{"formula": "interstitial O near the interface of amorphous Al2O3 on amorphous InGa3Zn2O8", "case": "1.2 Å into the amorphous Al2O3 from interface 2, bonded to 1 Ga + 1 O + 1 Zn at charge +2, bonded to 2 Al + 1 Zn at charge -2", "xc": "HISS", "remark": "one site in one model; a metastable level in HSE06; includes a wider rearrangement of the stack; not converged with the cell's size; the same calculation in HSE06 missed its lab check", "transition level above valence band of amorphous InGa3Zn2O8 (-1/-2) [eV]": 2.13}
{"formula": "an O vacancy near the interface of amorphous HfO2 on amorphous InGa3Zn2O8", "case": "0.2 Å into the amorphous HfO2 from interface 1", "xc": "HISS", "remark": "one site in one model; one charge is only metastable; includes a wider rearrangement of the stack; a lower structure may be missing; the same calculation in HSE06 missed its lab check", "transition level above valence band of amorphous InGa3Zn2O8 (+2/0) [eV]": 4.52}